Relaxed structures from a DFT study of atomic H adsorbed on Al-terminated RuAl(100) precovered with 11.2 H per nm²

They can include metastable forms and reference structures, such as a clean host or a free molecule. Learned potentials proposed many of the starting structures, and made any amorphous part.

A slab (Al72H18Ru54), relaxed in rev-vdW-DF2 with the first 72 atoms held:
144
Lattice="12.6974 0 0 0 12.6974 0 0 0 25" pbc="T T F"
Al 0 0 6
Al 4.233 0 6
Al 8.465 0 6
Al 2.116 2.116 6
Al 6.349 2.116 6
Al 10.581 2.116 6
Al 0 4.233 6
Al 4.233 4.233 6
Al 8.465 4.233 6
Al 2.116 6.349 6
Al 6.349 6.349 6
Al 10.581 6.349 6
Al 0 8.465 6
Al 4.233 8.465 6
Al 8.465 8.465 6
Al 2.116 10.581 6
Al 6.349 10.581 6
Al 10.581 10.581 6
Ru 2.116 0 7.496
Ru 6.349 0 7.496
Ru 10.581 0 7.496
Ru 0 2.116 7.496
Ru 4.233 2.116 7.496
Ru 8.465 2.116 7.496
Ru 2.116 4.233 7.496
Ru 6.349 4.233 7.496
Ru 10.581 4.233 7.496
Ru 0 6.349 7.496
Ru 4.233 6.349 7.496
Ru 8.465 6.349 7.496
Ru 2.116 8.465 7.496
Ru 6.349 8.465 7.496
Ru 10.581 8.465 7.496
Ru 0 10.581 7.496
Ru 4.233 10.581 7.496
Ru 8.465 10.581 7.496
Al 0 0 8.993
Al 4.233 0 8.993
Al 8.465 0 8.993
Al 2.116 2.116 8.993
Al 6.349 2.116 8.993
Al 10.581 2.116 8.993
Al 0 4.233 8.993
Al 4.233 4.233 8.993
Al 8.465 4.233 8.993
Al 2.116 6.349 8.993
Al 6.349 6.349 8.993
Al 10.581 6.349 8.993
Al 0 8.465 8.993
Al 4.233 8.465 8.993
Al 8.465 8.465 8.993
Al 2.116 10.581 8.993
Al 6.349 10.581 8.993
Al 10.581 10.581 8.993
Ru 2.116 0 10.489
Ru 6.349 0 10.489
Ru 10.581 0 10.489
Ru 0 2.116 10.489
Ru 4.233 2.116 10.489
Ru 8.465 2.116 10.489
Ru 2.116 4.233 10.489
Ru 6.349 4.233 10.489
Ru 10.581 4.233 10.489
Ru 0 6.349 10.489
Ru 4.233 6.349 10.489
Ru 8.465 6.349 10.489
Ru 2.116 8.465 10.489
Ru 6.349 8.465 10.489
Ru 10.581 8.465 10.489
Ru 0 10.581 10.489
Ru 4.233 10.581 10.489
Ru 8.465 10.581 10.489
Al 4.26 0.028 11.922
Al 2.144 2.144 11.922
Al 10.553 2.088 11.922
Al 8.437 4.205 11.922
Al 0.028 4.26 11.922
Al 6.321 6.321 11.922
Al 10.609 6.377 11.922
Al 4.205 8.437 11.922
Al 8.493 8.493 11.922
Al 2.088 10.553 11.922
Al 6.377 10.609 11.922
Al 12.669 12.669 11.922
Al 8.465 0 11.981
Al 6.349 2.116 11.981
Al 4.232 4.233 11.981
Al 2.116 6.349 11.981
Al 0 8.465 11.981
Al 10.581 10.581 11.981
Ru 2.116 0 13.436
Ru 0 2.116 13.436
Ru 10.581 4.232 13.436
Ru 8.465 6.349 13.436
Ru 6.349 8.465 13.436
Ru 4.233 10.581 13.436
Ru 6.36 0.011 13.59
Ru 4.244 2.128 13.59
Ru 8.453 2.105 13.59
Ru 2.128 4.244 13.59
Ru 6.337 4.221 13.59
Ru 4.221 6.337 13.59
Ru 0.011 6.36 13.59
Ru 2.105 8.454 13.59
Ru 10.592 8.476 13.59
Ru 8.476 10.593 13.59
Ru 12.686 10.57 13.59
Ru 10.57 12.686 13.59
Al 0.055 0.055 14.699
Al 2.061 2.062 14.699
Al 10.636 2.171 14.699
Al 12.643 4.178 14.699
Al 8.52 4.287 14.699
Al 10.526 6.294 14.699
Al 6.404 6.404 14.699
Al 8.41 8.41 14.699
Al 4.287 8.52 14.699
Al 6.294 10.526 14.699
Al 2.171 10.636 14.699
Al 4.178 12.643 14.699
Al 8.465 0 15.027
Al 6.348 2.116 15.027
Al 4.233 4.233 15.027
Al 2.116 6.349 15.027
Al 0 8.465 15.027
Al 10.581 10.581 15.027
H 10.585 0.004 15.271
H 4.229 2.112 15.271
H 8.469 2.12 15.271
H 2.112 4.228 15.271
H 6.353 4.237 15.271
H 12.693 6.345 15.271
H 4.236 6.353 15.271
H 2.12 8.469 15.271
H 10.578 8.461 15.271
H 0.004 10.585 15.271
H 8.461 10.577 15.271
H 6.345 12.693 15.271
H 8.465 0 16.631
H 6.349 2.116 16.63
H 4.233 4.232 16.63
H 2.116 6.349 16.63
H 0 8.465 16.63
H 10.581 10.581 16.63

A slab (Al72H18Ru54), relaxed in rev-vdW-DF2 with the first 72 atoms held:
144
Lattice="12.6974 0 0 0 12.6974 0 0 0 25" pbc="T T F"
Al 0 0 6
Al 4.233 0 6
Al 8.465 0 6
Al 2.116 2.116 6
Al 6.349 2.116 6
Al 10.581 2.116 6
Al 0 4.233 6
Al 4.233 4.233 6
Al 8.465 4.233 6
Al 2.116 6.349 6
Al 6.349 6.349 6
Al 10.581 6.349 6
Al 0 8.465 6
Al 4.233 8.465 6
Al 8.465 8.465 6
Al 2.116 10.581 6
Al 6.349 10.581 6
Al 10.581 10.581 6
Ru 2.116 0 7.496
Ru 6.349 0 7.496
Ru 10.581 0 7.496
Ru 0 2.116 7.496
Ru 4.233 2.116 7.496
Ru 8.465 2.116 7.496
Ru 2.116 4.233 7.496
Ru 6.349 4.233 7.496
Ru 10.581 4.233 7.496
Ru 0 6.349 7.496
Ru 4.233 6.349 7.496
Ru 8.465 6.349 7.496
Ru 2.116 8.465 7.496
Ru 6.349 8.465 7.496
Ru 10.581 8.465 7.496
Ru 0 10.581 7.496
Ru 4.233 10.581 7.496
Ru 8.465 10.581 7.496
Al 0 0 8.993
Al 4.233 0 8.993
Al 8.465 0 8.993
Al 2.116 2.116 8.993
Al 6.349 2.116 8.993
Al 10.581 2.116 8.993
Al 0 4.233 8.993
Al 4.233 4.233 8.993
Al 8.465 4.233 8.993
Al 2.116 6.349 8.993
Al 6.349 6.349 8.993
Al 10.581 6.349 8.993
Al 0 8.465 8.993
Al 4.233 8.465 8.993
Al 8.465 8.465 8.993
Al 2.116 10.581 8.993
Al 6.349 10.581 8.993
Al 10.581 10.581 8.993
Ru 2.116 0 10.489
Ru 6.349 0 10.489
Ru 10.581 0 10.489
Ru 0 2.116 10.489
Ru 4.233 2.116 10.489
Ru 8.465 2.116 10.489
Ru 2.116 4.233 10.489
Ru 6.349 4.233 10.489
Ru 10.581 4.233 10.489
Ru 0 6.349 10.489
Ru 4.233 6.349 10.489
Ru 8.465 6.349 10.489
Ru 2.116 8.465 10.489
Ru 6.349 8.465 10.489
Ru 10.581 8.465 10.489
Ru 0 10.581 10.489
Ru 4.233 10.581 10.489
Ru 8.465 10.581 10.489
Al 0 -0.001 11.925
Al 4.249 -0.001 11.938
Al 2.137 2.112 11.926
Al 10.556 2.116 11.935
Al 12.696 4.232 11.925
Al 10.557 6.343 11.929
Al 2.139 6.364 11.937
Al 0.019 8.467 11.931
Al 2.134 10.57 11.937
Al 10.557 10.586 11.93
Al 8.458 0.001 11.979
Al 6.353 2.122 11.986
Al 4.258 4.245 11.98
Al 8.445 4.231 11.992
Al 6.348 6.347 11.994
Al 4.24 8.454 11.987
Al 8.437 8.465 11.98
Al 6.351 10.577 11.985
Ru 2.096 0.018 13.511
Ru 10.594 0 13.485
Ru 0.001 2.115 13.459
Ru 4.239 2.143 13.548
Ru 2.106 4.217 13.466
Ru 10.599 4.231 13.484
Ru 12.695 6.347 13.464
Ru 10.571 8.466 13.456
Ru 0 10.585 13.473
Ru 6.373 0.001 13.554
Ru 8.461 2.114 13.562
Ru 6.35 4.229 13.575
Ru 8.462 6.348 13.555
Ru 4.236 6.35 13.562
Ru 2.112 8.463 13.605
Ru 6.358 8.467 13.571
Ru 4.235 10.553 13.553
Ru 8.46 10.583 13.561
Al 4.21 0.004 14.675
Al 2.066 2.139 14.736
Al 10.624 2.12 14.724
Al 0 4.232 14.742
Al 2.071 6.27 14.715
Al 10.62 6.347 14.719
Al 12.606 8.464 14.718
Al 2.067 10.641 14.728
Al 10.619 10.579 14.722
Al 12.668 0.003 14.757
Al 8.544 0.002 14.993
Al 6.359 2.126 15.001
Al 4.178 4.243 14.992
Al 8.534 4.234 14.986
Al 6.358 6.337 15
Al 4.259 8.448 15.011
Al 8.53 8.462 14.984
Al 6.361 10.583 14.997
H 6.388 0.005 15.225
H 4.271 2.122 15.223
H 8.41 2.114 15.229
H 6.353 4.227 15.243
H 4.255 6.362 15.233
H 8.414 6.351 15.221
H 6.387 8.467 15.239
H 4.238 10.55 15.231
H 8.409 10.582 15.228
H 2.135 8.455 15.283
H 8.591 -0.001 16.595
H 6.291 2.056 16.596
H 4.098 4.23 16.592
H 8.59 4.229 16.587
H 6.35 6.354 16.593
H 4.162 8.465 16.609
H 8.611 8.468 16.585
H 6.293 10.636 16.592

A slab (Al72H18Ru54), relaxed in rev-vdW-DF2 with the first 72 atoms held:
144
Lattice="12.6974 0 0 0 12.6974 0 0 0 25" pbc="T T F"
Al 0 0 6
Al 4.233 0 6
Al 8.465 0 6
Al 2.116 2.116 6
Al 6.349 2.116 6
Al 10.581 2.116 6
Al 0 4.233 6
Al 4.233 4.233 6
Al 8.465 4.233 6
Al 2.116 6.349 6
Al 6.349 6.349 6
Al 10.581 6.349 6
Al 0 8.465 6
Al 4.233 8.465 6
Al 8.465 8.465 6
Al 2.116 10.581 6
Al 6.349 10.581 6
Al 10.581 10.581 6
Ru 2.116 0 7.496
Ru 6.349 0 7.496
Ru 10.581 0 7.496
Ru 0 2.116 7.496
Ru 4.233 2.116 7.496
Ru 8.465 2.116 7.496
Ru 2.116 4.233 7.496
Ru 6.349 4.233 7.496
Ru 10.581 4.233 7.496
Ru 0 6.349 7.496
Ru 4.233 6.349 7.496
Ru 8.465 6.349 7.496
Ru 2.116 8.465 7.496
Ru 6.349 8.465 7.496
Ru 10.581 8.465 7.496
Ru 0 10.581 7.496
Ru 4.233 10.581 7.496
Ru 8.465 10.581 7.496
Al 0 0 8.993
Al 4.233 0 8.993
Al 8.465 0 8.993
Al 2.116 2.116 8.993
Al 6.349 2.116 8.993
Al 10.581 2.116 8.993
Al 0 4.233 8.993
Al 4.233 4.233 8.993
Al 8.465 4.233 8.993
Al 2.116 6.349 8.993
Al 6.349 6.349 8.993
Al 10.581 6.349 8.993
Al 0 8.465 8.993
Al 4.233 8.465 8.993
Al 8.465 8.465 8.993
Al 2.116 10.581 8.993
Al 6.349 10.581 8.993
Al 10.581 10.581 8.993
Ru 2.116 0 10.489
Ru 6.349 0 10.489
Ru 10.581 0 10.489
Ru 0 2.116 10.489
Ru 4.233 2.116 10.489
Ru 8.465 2.116 10.489
Ru 2.116 4.233 10.489
Ru 6.349 4.233 10.489
Ru 10.581 4.233 10.489
Ru 0 6.349 10.489
Ru 4.233 6.349 10.489
Ru 8.465 6.349 10.489
Ru 2.116 8.465 10.489
Ru 6.349 8.465 10.489
Ru 10.581 8.465 10.489
Ru 0 10.581 10.489
Ru 4.233 10.581 10.489
Ru 8.465 10.581 10.489
Al 0.02 0.005 11.929
Al 2.133 2.096 11.932
Al 10.56 2.122 11.933
Al -0.001 4.236 11.926
Al 4.241 4.234 11.927
Al 8.46 4.22 11.94
Al 10.584 6.339 11.926
Al 2.129 6.37 11.94
Al 0.019 8.453 11.935
Al 10.557 10.58 11.928
Al 6.356 2.105 11.98
Al 6.336 6.357 11.974
Al 4.243 8.48 11.993
Al 8.434 8.494 11.967
Al 2.144 10.579 11.976
Al 6.337 10.582 12.01
Al 4.245 12.679 11.991
Al 8.436 12.694 11.983
Ru 10.563 8.453 13.45
Ru 0.007 10.579 13.448
Ru 10.572 0.001 13.454
Ru 0.001 2.119 13.484
Ru 4.242 2.093 13.545
Ru 2.102 4.232 13.482
Ru 6.347 4.229 13.533
Ru 10.608 4.229 13.498
Ru 12.674 6.342 13.513
Ru 8.473 6.377 13.457
Ru 6.365 0.007 13.58
Ru 8.463 2.12 13.585
Ru 4.251 6.373 13.557
Ru 2.113 8.473 13.577
Ru 6.368 8.457 13.582
Ru 4.213 10.578 13.58
Ru 8.468 10.574 13.569
Ru 2.114 12.686 13.577
Al 10.63 2.097 14.729
Al 2.076 2.154 14.716
Al 4.196 4.237 14.678
Al 8.512 4.325 14.704
Al 2.072 6.311 14.715
Al 12.615 8.481 14.717
Al 10.639 10.575 14.706
Al 12.621 12.677 14.714
Al 12.696 4.23 14.773
Al 10.547 6.355 14.75
Al 6.355 2.111 15.001
Al 6.441 6.35 14.988
Al 8.528 8.423 15.005
Al 4.253 8.477 15.012
Al 2.039 10.579 15.005
Al 6.351 10.58 14.996
Al 4.249 12.672 15.005
Al 8.536 12.681 14.996
H 2.155 0.023 15.249
H 6.387 0.009 15.248
H 4.243 2.096 15.224
H 6.279 4.216 15.205
H 4.294 6.361 15.234
H 2.154 8.447 15.248
H 6.364 8.48 15.247
H 4.187 10.573 15.249
H 8.419 10.559 15.234
H 8.43 2.158 15.258
H 8.621 0.009 16.596
H 4.182 0.066 16.599
H 6.326 2.232 16.598
H 6.403 6.238 16.587
H 4.183 8.403 16.606
H 8.601 8.463 16.607
H 1.946 10.582 16.606
H 6.343 10.585 16.59

A slab (Al72H19Ru54), relaxed in rev-vdW-DF2 with the first 72 atoms held:
145
Lattice="12.6974 0 0 0 12.6974 0 0 0 25" pbc="T T F"
Al 0 0 6
Al 4.233 0 6
Al 8.465 0 6
Al 2.116 2.116 6
Al 6.349 2.116 6
Al 10.581 2.116 6
Al 0 4.233 6
Al 4.233 4.233 6
Al 8.465 4.233 6
Al 2.116 6.349 6
Al 6.349 6.349 6
Al 10.581 6.349 6
Al 0 8.465 6
Al 4.233 8.465 6
Al 8.465 8.465 6
Al 2.116 10.581 6
Al 6.349 10.581 6
Al 10.581 10.581 6
Ru 2.116 0 7.496
Ru 6.349 0 7.496
Ru 10.581 0 7.496
Ru 0 2.116 7.496
Ru 4.233 2.116 7.496
Ru 8.465 2.116 7.496
Ru 2.116 4.233 7.496
Ru 6.349 4.233 7.496
Ru 10.581 4.233 7.496
Ru 0 6.349 7.496
Ru 4.233 6.349 7.496
Ru 8.465 6.349 7.496
Ru 2.116 8.465 7.496
Ru 6.349 8.465 7.496
Ru 10.581 8.465 7.496
Ru 0 10.581 7.496
Ru 4.233 10.581 7.496
Ru 8.465 10.581 7.496
Al 0 0 8.993
Al 4.233 0 8.993
Al 8.465 0 8.993
Al 2.116 2.116 8.993
Al 6.349 2.116 8.993
Al 10.581 2.116 8.993
Al 0 4.233 8.993
Al 4.233 4.233 8.993
Al 8.465 4.233 8.993
Al 2.116 6.349 8.993
Al 6.349 6.349 8.993
Al 10.581 6.349 8.993
Al 0 8.465 8.993
Al 4.233 8.465 8.993
Al 8.465 8.465 8.993
Al 2.116 10.581 8.993
Al 6.349 10.581 8.993
Al 10.581 10.581 8.993
Ru 2.116 0 10.489
Ru 6.349 0 10.489
Ru 10.581 0 10.489
Ru 0 2.116 10.489
Ru 4.233 2.116 10.489
Ru 8.465 2.116 10.489
Ru 2.116 4.233 10.489
Ru 6.349 4.233 10.489
Ru 10.581 4.233 10.489
Ru 0 6.349 10.489
Ru 4.233 6.349 10.489
Ru 8.465 6.349 10.489
Ru 2.116 8.465 10.489
Ru 6.349 8.465 10.489
Ru 10.581 8.465 10.489
Ru 0 10.581 10.489
Ru 4.233 10.581 10.489
Ru 8.465 10.581 10.489
Al 12.695 -0.001 11.926
Al 2.14 2.116 11.925
Al 10.558 2.116 11.935
Al 12.695 4.233 11.926
Al 10.559 6.343 11.93
Al 2.138 6.364 11.938
Al 0.018 8.465 11.933
Al 2.138 10.565 11.938
Al 10.559 10.586 11.93
Al 4.256 -0.001 11.985
Al 8.446 0.001 11.989
Al 6.35 2.116 11.991
Al 4.257 4.234 11.985
Al 8.447 4.231 11.988
Al 6.347 6.347 11.99
Al 4.238 8.465 11.993
Al 8.439 8.465 11.977
Al 6.348 10.583 11.99
Ru 2.104 0.017 13.466
Ru 10.599 0.001 13.487
Ru 0.002 2.116 13.459
Ru 2.104 4.216 13.466
Ru 10.598 4.232 13.487
Ru 12.696 6.346 13.471
Ru 10.571 8.465 13.46
Ru 12.696 10.584 13.471
Ru 6.351 0.002 13.565
Ru 4.237 2.117 13.552
Ru 8.464 2.116 13.554
Ru 6.351 4.231 13.565
Ru 8.463 6.348 13.552
Ru 4.235 6.35 13.556
Ru 2.11 8.465 13.604
Ru 6.359 8.465 13.56
Ru 4.235 10.579 13.555
Ru 8.463 10.583 13.553
Al 0.002 0.003 14.747
Al 2.079 2.116 14.728
Al 10.622 2.116 14.727
Al 0.002 4.229 14.747
Al 2.078 6.27 14.718
Al 10.616 6.346 14.725
Al 12.609 8.465 14.722
Al 10.617 10.583 14.725
Al 2.078 10.659 14.718
Al 4.181 0.005 14.98
Al 8.526 0.002 14.986
Al 6.351 2.117 15.003
Al 4.182 4.228 14.98
Al 8.526 4.231 14.986
Al 6.353 6.338 14.998
Al 4.261 8.465 15
Al 8.521 8.466 14.984
Al 6.352 10.593 14.998
H 6.351 0.005 15.232
H 4.284 2.119 15.219
H 8.414 2.114 15.22
H 6.356 4.228 15.232
H 4.252 6.364 15.226
H 8.411 6.351 15.218
H 6.39 8.465 15.228
H 4.251 10.564 15.225
H 8.412 10.582 15.218
H 2.139 8.465 15.281
H 4.101 0 16.578
H 8.594 -0.001 16.585
H 6.347 2.116 16.595
H 4.1 4.232 16.578
H 8.591 4.233 16.584
H 6.352 6.354 16.589
H 4.17 8.465 16.596
H 8.612 8.465 16.582
H 6.35 10.577 16.59

A slab (Al72H19Ru54), relaxed in rev-vdW-DF2 with the first 72 atoms held:
145
Lattice="12.6974 0 0 0 12.6974 0 0 0 25" pbc="T T F"
Al 0 0 6
Al 4.233 0 6
Al 8.465 0 6
Al 2.116 2.116 6
Al 6.349 2.116 6
Al 10.581 2.116 6
Al 0 4.233 6
Al 4.233 4.233 6
Al 8.465 4.233 6
Al 2.116 6.349 6
Al 6.349 6.349 6
Al 10.581 6.349 6
Al 0 8.465 6
Al 4.233 8.465 6
Al 8.465 8.465 6
Al 2.116 10.581 6
Al 6.349 10.581 6
Al 10.581 10.581 6
Ru 2.116 0 7.496
Ru 6.349 0 7.496
Ru 10.581 0 7.496
Ru 0 2.116 7.496
Ru 4.233 2.116 7.496
Ru 8.465 2.116 7.496
Ru 2.116 4.233 7.496
Ru 6.349 4.233 7.496
Ru 10.581 4.233 7.496
Ru 0 6.349 7.496
Ru 4.233 6.349 7.496
Ru 8.465 6.349 7.496
Ru 2.116 8.465 7.496
Ru 6.349 8.465 7.496
Ru 10.581 8.465 7.496
Ru 0 10.581 7.496
Ru 4.233 10.581 7.496
Ru 8.465 10.581 7.496
Al 0 0 8.993
Al 4.233 0 8.993
Al 8.465 0 8.993
Al 2.116 2.116 8.993
Al 6.349 2.116 8.993
Al 10.581 2.116 8.993
Al 0 4.233 8.993
Al 4.233 4.233 8.993
Al 8.465 4.233 8.993
Al 2.116 6.349 8.993
Al 6.349 6.349 8.993
Al 10.581 6.349 8.993
Al 0 8.465 8.993
Al 4.233 8.465 8.993
Al 8.465 8.465 8.993
Al 2.116 10.581 8.993
Al 6.349 10.581 8.993
Al 10.581 10.581 8.993
Ru 2.116 0 10.489
Ru 6.349 0 10.489
Ru 10.581 0 10.489
Ru 0 2.116 10.489
Ru 4.233 2.116 10.489
Ru 8.465 2.116 10.489
Ru 2.116 4.233 10.489
Ru 6.349 4.233 10.489
Ru 10.581 4.233 10.489
Ru 0 6.349 10.489
Ru 4.233 6.349 10.489
Ru 8.465 6.349 10.489
Ru 2.116 8.465 10.489
Ru 6.349 8.465 10.489
Ru 10.581 8.465 10.489
Ru 0 10.581 10.489
Ru 4.233 10.581 10.489
Ru 8.465 10.581 10.489
Al 0 0 11.921
Al 2.141 2.113 11.921
Al 10.558 2.133 11.939
Al 12.678 4.233 11.93
Al 6.349 6.349 11.932
Al 10.569 6.33 11.928
Al 2.128 6.368 11.928
Al 0.019 8.465 11.931
Al 2.139 10.564 11.939
Al 10.556 10.584 11.921
Al 8.44 0.002 11.989
Al 6.351 2.103 11.985
Al 4.258 4.229 11.969
Al 8.465 4.227 11.988
Al 4.232 8.47 11.987
Al 8.439 8.469 11.969
Al 6.346 10.595 11.985
Al 4.257 12.696 11.989
Ru 2.133 4.217 13.448
Ru 10.564 8.48 13.449
Ru 2.102 0.017 13.461
Ru 0.002 2.115 13.466
Ru 0 6.349 13.473
Ru 8.482 6.347 13.55
Ru 4.215 6.35 13.55
Ru 12.695 10.583 13.466
Ru 10.594 12.681 13.461
Ru 6.348 0 13.571
Ru 4.238 2.119 13.564
Ru 8.463 2.121 13.567
Ru 6.341 4.213 13.558
Ru 10.586 4.235 13.616
Ru 2.111 8.462 13.616
Ru 6.356 8.484 13.557
Ru 4.234 10.576 13.567
Ru 8.459 10.578 13.564
Al 0 0 14.742
Al 10.627 2.033 14.714
Al 2.075 2.11 14.723
Al 0.091 4.229 14.72
Al 2.062 6.267 14.725
Al 6.349 6.349 14.665
Al 10.636 6.43 14.725
Al 12.606 8.469 14.72
Al 10.622 10.587 14.723
Al 2.069 10.665 14.714
Al 4.17 0.004 14.979
Al 6.348 2.091 15.008
Al 4.167 4.219 14.982
Al 8.451 4.223 14.998
Al 4.247 8.474 14.999
Al 8.529 8.478 14.982
Al 6.349 10.606 15.008
Al 8.527 12.693 14.979
H 6.349 0 15.24
H 4.288 2.119 15.231
H 8.444 2.131 15.238
H 6.316 4.236 15.234
H 8.418 6.34 15.228
H 4.281 6.357 15.228
H 6.381 8.462 15.234
H 4.252 10.566 15.238
H 8.409 10.579 15.231
H 10.57 4.241 15.296
H 2.128 8.457 15.296
H 4.093 0.001 16.579
H 6.348 2.13 16.601
H 4.149 4.283 16.586
H 8.472 4.293 16.6
H 4.227 8.403 16.6
H 8.547 8.415 16.586
H 6.347 10.569 16.6
H 8.604 12.695 16.579

A slab (Al72H19Ru54), relaxed in rev-vdW-DF2 with the first 72 atoms held:
145
Lattice="12.6974 0 0 0 12.6974 0 0 0 25" pbc="T T F"
Al 0 0 6
Al 4.233 0 6
Al 8.465 0 6
Al 2.116 2.116 6
Al 6.349 2.116 6
Al 10.581 2.116 6
Al 0 4.233 6
Al 4.233 4.233 6
Al 8.465 4.233 6
Al 2.116 6.349 6
Al 6.349 6.349 6
Al 10.581 6.349 6
Al 0 8.465 6
Al 4.233 8.465 6
Al 8.465 8.465 6
Al 2.116 10.581 6
Al 6.349 10.581 6
Al 10.581 10.581 6
Ru 2.116 0 7.496
Ru 6.349 0 7.496
Ru 10.581 0 7.496
Ru 0 2.116 7.496
Ru 4.233 2.116 7.496
Ru 8.465 2.116 7.496
Ru 2.116 4.233 7.496
Ru 6.349 4.233 7.496
Ru 10.581 4.233 7.496
Ru 0 6.349 7.496
Ru 4.233 6.349 7.496
Ru 8.465 6.349 7.496
Ru 2.116 8.465 7.496
Ru 6.349 8.465 7.496
Ru 10.581 8.465 7.496
Ru 0 10.581 7.496
Ru 4.233 10.581 7.496
Ru 8.465 10.581 7.496
Al 0 0 8.993
Al 4.233 0 8.993
Al 8.465 0 8.993
Al 2.116 2.116 8.993
Al 6.349 2.116 8.993
Al 10.581 2.116 8.993
Al 0 4.233 8.993
Al 4.233 4.233 8.993
Al 8.465 4.233 8.993
Al 2.116 6.349 8.993
Al 6.349 6.349 8.993
Al 10.581 6.349 8.993
Al 0 8.465 8.993
Al 4.233 8.465 8.993
Al 8.465 8.465 8.993
Al 2.116 10.581 8.993
Al 6.349 10.581 8.993
Al 10.581 10.581 8.993
Ru 2.116 0 10.489
Ru 6.349 0 10.489
Ru 10.581 0 10.489
Ru 0 2.116 10.489
Ru 4.233 2.116 10.489
Ru 8.465 2.116 10.489
Ru 2.116 4.233 10.489
Ru 6.349 4.233 10.489
Ru 10.581 4.233 10.489
Ru 0 6.349 10.489
Ru 4.233 6.349 10.489
Ru 8.465 6.349 10.489
Ru 2.116 8.465 10.489
Ru 6.349 8.465 10.489
Ru 10.581 8.465 10.489
Ru 0 10.581 10.489
Ru 4.233 10.581 10.489
Ru 8.465 10.581 10.489
Al 0.002 0 11.922
Al 2.136 2.106 11.921
Al 10.559 2.132 11.937
Al 12.677 4.232 11.929
Al 10.559 6.327 11.931
Al 2.138 6.369 11.932
Al 0.022 8.466 11.929
Al 2.133 10.57 11.937
Al 10.557 10.587 11.92
Al 4.248 12.696 11.938
Al 8.452 0.002 11.975
Al 6.354 2.12 11.984
Al 4.266 4.244 11.968
Al 8.459 4.231 11.994
Al 6.349 6.349 11.992
Al 4.239 8.455 11.986
Al 8.431 8.464 11.976
Al 6.349 10.577 11.984
Ru 2.13 4.218 13.436
Ru 10.569 8.482 13.433
Ru 2.094 0.017 13.508
Ru 0.003 2.112 13.474
Ru 4.237 2.143 13.547
Ru -0.001 6.35 13.476
Ru 12.695 10.586 13.476
Ru 10.592 12.681 13.462
Ru 6.37 0 13.553
Ru 8.462 2.116 13.563
Ru 6.341 4.229 13.57
Ru 10.589 4.231 13.598
Ru 8.463 6.347 13.555
Ru 4.235 6.351 13.56
Ru 2.11 8.464 13.601
Ru 6.355 8.468 13.571
Ru 4.233 10.553 13.553
Ru 8.458 10.583 13.559
Al 4.206 0.002 14.673
Al 10.622 2.041 14.713
Al 2.071 2.138 14.733
Al 0.089 4.232 14.718
Al 2.075 6.271 14.711
Al 10.618 6.427 14.708
Al 12.604 8.466 14.719
Al 2.066 10.641 14.726
Al 10.616 10.578 14.722
Al 12.666 0 14.759
Al 6.356 2.114 14.994
Al 4.178 4.244 14.988
Al 8.448 4.235 14.997
Al 6.354 6.348 14.992
Al 4.254 8.449 15.008
Al 8.523 8.466 14.976
Al 6.358 10.583 14.995
Al 8.537 12.693 14.985
H 6.384 0 15.225
H 4.272 2.125 15.223
H 8.441 2.127 15.234
H 6.315 4.227 15.239
H 8.447 6.336 15.226
H 4.255 6.36 15.232
H 6.382 8.47 15.239
H 4.238 10.551 15.231
H 8.41 10.582 15.227
H 10.572 4.234 15.276
H 2.129 8.45 15.28
H 6.291 2.062 16.59
H 4.073 4.231 16.588
H 8.533 4.228 16.595
H 6.349 6.349 16.585
H 4.157 8.464 16.607
H 8.621 8.468 16.576
H 6.294 10.635 16.59
H 8.601 12.696 16.586
